formula & symmetry & functional & bulk modulus K [GPa] \\
\hline
CsTaF6 & F-43m & DFT (r2SCAN) & 6 \\